First-principles data

We ran r2SCAN meta-GGA on Sr2Cu2Sn in #15 and found that its unscreened plasma energy of free electrons is 1.75 eV, its least unscreened plasma energy over polarisations is 1.28 eV, its lowest plasmon is 11.04 eV, its plasmonic quality −ε1/ε2 at 633 nm is 0.33, its sunlight absorbed by an opaque piece is 43 % and its daylight through a 10 nm film is 32 %.
We ran r2SCAN meta-GGA on W3Mo4Cr in #123 and found that its unscreened plasma energy of free electrons is 6.36 eV, its least unscreened plasma energy over polarisations is 5.95 eV, its lowest plasmon is 15.63 eV, its sunlight absorbed by an opaque piece is 36 %, its daylight through a 10 nm film is 15 % and its width of hyperbolic range is 0.00 eV.
We ran r2SCAN meta-GGA on Pd6Zn2Si in #189 and found that its unscreened plasma energy of free electrons is 5.77 eV, its least unscreened plasma energy over polarisations is 5.58 eV, its plasmonic quality −ε1/ε2 at 633 nm is 0.63, its sunlight absorbed by an opaque piece is 33 %, its daylight through a 10 nm film is 32 % and its width of hyperbolic range is 0.00 eV.
When Ta4GeB3 in P63/mmc is calculated with r2SCAN meta-GGA, the unscreened plasma energy of free electrons is 4.17 eV, the least unscreened plasma energy over polarisations is 3.81 eV, the lowest plasmon is 21.17 eV, the sunlight absorbed by an opaque piece is 46 %, the daylight through a 10 nm film is 25 % and the width of hyperbolic range is 0.00 eV.
We ran r2SCAN meta-GGA on NaSn5 in #113 and found that its unscreened plasma energy of free electrons is 4.36 eV, its least unscreened plasma energy over polarisations is 0.97 eV, its lowest plasmon is 12.88 eV, its sunlight absorbed by an opaque piece is 43 %, its daylight through a 10 nm film is 19 % and its width of hyperbolic range is 0.38 eV.
When La2Pt3AgGe4 in P-4m2 is calculated with r2SCAN meta-GGA, the unscreened plasma energy of free electrons is 4.64 eV, the least unscreened plasma energy over polarisations is 3.42 eV, the lowest plasmon is 13.35 eV, the plasmonic quality −ε1/ε2 at 633 nm is 0.07, the sunlight absorbed by an opaque piece is 44 % and the daylight through a 10 nm film is 35 %.
We ran r2SCAN meta-GGA on ScPd4In3 in #139 and found that its unscreened plasma energy of free electrons is 5.44 eV, its least unscreened plasma energy over polarisations is 3.91 eV, its lowest plasmon is 11.76 eV, its plasmonic quality −ε1/ε2 at 633 nm is 0.20, its sunlight absorbed by an opaque piece is 39 % and its daylight through a 10 nm film is 30 %.
We ran r2SCAN meta-GGA on ScTiCuGa in #216 and found that its unscreened plasma energy of free electrons is 1.70 eV, its lowest plasmon is 14.36 eV, its sunlight absorbed by an opaque piece is 48 %, its daylight through a 10 nm film is 36 % and its mean interband ε2 from 800 to 2500 nm is 35.
We ran r2SCAN meta-GGA on Zr6RuPd in #139 and found that its unscreened plasma energy of free electrons is 3.82 eV, its least unscreened plasma energy over polarisations is 3.41 eV, its lowest plasmon is 10.43 eV, its plasmonic quality −ε1/ε2 at 633 nm is 0.31, its sunlight absorbed by an opaque piece is 37 % and its daylight through a 10 nm film is 21 %.
We ran r2SCAN meta-GGA on MgAl2 in #141 and found that its unscreened plasma energy of free electrons is 8.90 eV, its least unscreened plasma energy over polarisations is 8.49 eV, its lowest plasmon is 14.41 eV, its plasmonic quality −ε1/ε2 at 633 nm is 1.4, its sunlight absorbed by an opaque piece is 13 % and its daylight through a 10 nm film is 10 %.
When Hf3VIr12 in P4/mmm is calculated with r2SCAN meta-GGA, the unscreened plasma energy of free electrons is 5.19 eV, the least unscreened plasma energy over polarisations is 4.66 eV, the sunlight absorbed by an opaque piece is 38 %, the daylight through a 10 nm film is 12 %, the width of hyperbolic range is 0.00 eV and the mean interband ε2 from 800 to 2500 nm is 36.
We ran r2SCAN+rVV10 on SrZrAs2 in #166 and found that its unscreened plasma energy of free electrons is 1.94 eV, its least unscreened plasma energy over polarisations is 1.65 eV, its lowest plasmon is 15.75 eV, its sunlight absorbed by an opaque piece is 59 %, its daylight through a 10 nm film is 46 % and its width of hyperbolic range is 0.00 eV.
When BaRh3Si2 in Imma is calculated with r2SCAN meta-GGA, the unscreened plasma energy of free electrons is 3.87 eV, the least unscreened plasma energy over polarisations is 2.44 eV, the lowest plasmon is 12.68 eV, the sunlight absorbed by an opaque piece is 48 %, the daylight through a 10 nm film is 27 % and the width of hyperbolic range is 0.00 eV.
We ran r2SCAN meta-GGA on La2Au4Zn3Al in #115 and found that its unscreened plasma energy of free electrons is 4.19 eV, its least unscreened plasma energy over polarisations is 3.21 eV, its lowest plasmon is 11.50 eV, its plasmonic quality −ε1/ε2 at 633 nm is 0.68, its sunlight absorbed by an opaque piece is 33 % and its daylight through a 10 nm film is 31 %.
We ran r2SCAN meta-GGA on ordered SrGa1.5Al0.5 in #69 and found that its unscreened plasma energy of free electrons is 3.73 eV, its least unscreened plasma energy over polarisations is 2.65 eV, its lowest plasmon is 11.65 eV, its plasmonic quality −ε1/ε2 at 633 nm is 0.23, its sunlight absorbed by an opaque piece is 52 % and its daylight through a 10 nm film is 46 %.
We ran r2SCAN meta-GGA on Ti5Au2Si2 in #64 and found that its unscreened plasma energy of free electrons is 1.95 eV, its least unscreened plasma energy over polarisations is 1.33 eV, its lowest plasmon is 15.56 eV, its plasmonic quality −ε1/ε2 at 633 nm is 0.17, its sunlight absorbed by an opaque piece is 41 % and its daylight through a 10 nm film is 27 %.
We ran r2SCAN meta-GGA on AuGaSn2 in #160 and found that its unscreened plasma energy of free electrons is 7.76 eV, its least unscreened plasma energy over polarisations is 7.37 eV, its lowest plasmon is 12.67 eV, its plasmonic quality −ε1/ε2 at 633 nm is 1.1, its sunlight absorbed by an opaque piece is 21 % and its daylight through a 10 nm film is 19 %.
When Ti4NbRh3 in P4/mmm is calculated with r2SCAN meta-GGA, the unscreened plasma energy of free electrons is 4.04 eV, the least unscreened plasma energy over polarisations is 2.35 eV, the lowest plasmon is 11.03 eV, the sunlight absorbed by an opaque piece is 39 %, the daylight through a 10 nm film is 24 % and the width of hyperbolic range is 0.00 eV.
When ScMg2Au3 in #164 is calculated with r2SCAN meta-GGA, the unscreened plasma energy of free electrons is 5.61 eV, the least unscreened plasma energy over polarisations is 5.56 eV, the lowest plasmon is 10.89 eV, the plasmonic quality −ε1/ε2 at 633 nm is 1.3, the sunlight absorbed by an opaque piece is 24 % and the daylight through a 10 nm film is 37 %.
When Sr3Pd2As4 in #12 is calculated with r2SCAN meta-GGA, the unscreened plasma energy of free electrons is 3.12 eV, the least unscreened plasma energy over polarisations is 1.65 eV, the lowest plasmon is 13.35 eV, the sunlight absorbed by an opaque piece is 61 %, the daylight through a 10 nm film is 31 % and the width of hyperbolic range is 0.41 eV.
When Sr2Ni4Ga3Ge in P-4m2 is calculated with r2SCAN meta-GGA, the unscreened plasma energy of free electrons is 4.17 eV, the least unscreened plasma energy over polarisations is 2.79 eV, the lowest plasmon is 12.83 eV, the plasmonic quality −ε1/ε2 at 633 nm is 0.74, the sunlight absorbed by an opaque piece is 34 % and the daylight through a 10 nm film is 36 %.
When ZrTiAsP in #186 is calculated with r2SCAN meta-GGA, the unscreened plasma energy of free electrons is 2.71 eV, the least unscreened plasma energy over polarisations is 2.11 eV, the lowest plasmon is 19.11 eV, the sunlight absorbed by an opaque piece is 47 %, the daylight through a 10 nm film is 26 % and the width of hyperbolic range is 0.00 eV.
When YAg6Al4 in P-6m2 is calculated with r2SCAN meta-GGA, the unscreened plasma energy of free electrons is 5.39 eV, the least unscreened plasma energy over polarisations is 5.05 eV, the lowest plasmon is 11.03 eV, the plasmonic quality −ε1/ε2 at 633 nm is 0.36, the sunlight absorbed by an opaque piece is 33 % and the daylight through a 10 nm film is 25 %.
When Ni2ZnSi in P4/mmm is calculated with r2SCAN meta-GGA, the unscreened plasma energy of free electrons is 6.41 eV, the least unscreened plasma energy over polarisations is 5.84 eV, the lowest plasmon is 18.71 eV, the plasmonic quality −ε1/ε2 at 633 nm is 0.36, the sunlight absorbed by an opaque piece is 37 % and the daylight through a 10 nm film is 40 %.